Simulation summary

Crystal & System & Method & Result \\
\hline
gaseous NSi2H6⁺ & singlet, rearranged, cation of: disilylaminyl radical & ωB97X-D3(BJ) & Hirshfeld charge on the N atom -0.31 e \\
gaseous NCO⁻ & singlet, anion of: the neutral radical of the isocyanato ligand & ωB97X-D3(BJ) & Hirshfeld charge on the N atom -0.57 e; Hirshfeld charge on the C atom 0.00 e; Hirshfeld charge on the O atom -0.43 e \\